{"compound": "M'-type gadolinium tantalate", "system": "+4.5% shear, axes [010] and [100]", "method": "HSE06", "maximum local spin moment [μ_B]": 6.939, "elastic strain energy [meV atom⁻¹]": 5.792, "tangential stress [GPa]": 3.240}
{"compound": "cubic In2MoNaF6", "space_group": "Fm-3m, no. 225", "method": "MVS", "maximum local spin moment [μ_B]": 2.588}
{"compound": "orthorhombic In3VNb2Hf6", "space_group": "Cmmm, no. 65", "method": "optPBE-vdW", "remark": "doubtful", "maximum local spin moment [μ_B]": 1.211}
{"compound": "BeMn3Se4", "space_group": "R3m", "system": "on the lattice of BeZn3Se4", "method": "r2SCAN", "maximum local spin moment [μ_B]": 4.434}
{"compound": "cubic FeEu2H6", "space_group": "Fm-3m, no. 225", "system": "+0.5% (001) biaxial strain", "method": "N12", "maximum local spin moment [μ_B]": 6.661, "elastic strain energy [meV atom⁻¹]": 0.123, "mean biaxial stress (tension positive) [GPa]": 0.689}
{"compound": "monoclinic CuCoBa4O6", "space_group": "C2/m, no. 12", "method": "sX-LDA", "remark": "doubtful", "maximum local spin moment [μ_B]": 2.779}
{"compound": "NaRuF6", "space_group": "R-3", "system": "+0.5% biaxial strain in the (0001) plane", "method": "HSE06", "remark": "doubtful: it relaxed to a cell whose proportions differ from the given one's by over 8%", "maximum local spin moment [μ_B]": 1.894, "elastic strain energy [meV atom⁻¹]": 0.014, "mean biaxial stress (tension positive) [GPa]": 0.041}
{"compound": "BeHgMnSe3", "space_group": "Imm2", "system": "on the lattice of BeHgCdSe3", "method": "r²SCAN+rVV10", "maximum local spin moment [μ_B]": 4.429}
{"compound": "MgVO3", "space_group": "Cmcm", "system": "-3% uniaxial strain along [001]", "method": "HISS", "maximum local spin moment [μ_B]": 0.781, "elastic strain energy [meV atom⁻¹]": 9.072, "uniaxial normal stress (compression negative) [GPa]": -7.084}
{"compound": "rhombohedral SnNiF6", "space_group": "R-3, no. 148", "system": "-3% uniaxial deformation along [0001]", "method": "DD-r²SCANH", "maximum local spin moment [μ_B]": 1.859}
{"compound": "trigonal WVSe2Te2", "space_group": "P3m1, no. 156", "method": "SCAN+rVV10", "maximum local spin moment [μ_B]": 1.141}
{"compound": "rhombohedral CrYF6", "space_group": "R-3, no. 148", "system": "-1.5% (0001) biaxial strain", "method": "WC", "maximum local spin moment [μ_B]": 2.689}